Simulation summary

PdSrLiP₂ in I-4m2, #119 | r²SCAN | Pd 4d electron count per atom (filled states): 9.3 | DOS-weighted average of E − E_F over occupied Pd 4d states: -3.28 eV | P 3p electron count per atom (filled states): 4.1 | DOS-weighted average of E − E_F over occupied P 3p states: -3.51 eV
PdIrTa₂ in P4/mmm, #123 | r²SCAN | electronic density of states at the Fermi level N(E_F): 0.69 per eV per atom